According to ωB97M-V//ωB97X-D3(BJ), gaseous Y(MeCp)3 (name: tris(methylcyclopentadienyl)yttrium) has a C 2p share of the orbital emptied by vertical ionization of 98 % and a root-mean-square radius of the orbital emptied by vertical ionization of 2.9 Å.